vdW-DF-cx gives cubic BaZrO3 (-1.6% [110] uniaxial strain) an electron effective mass of 0.47 m_0.
MS2 predicts that LaScO3 (R-3c, no. 167) (lattice fixed to that of LaLuO3) has an electron effective mass of 1.18 m_0.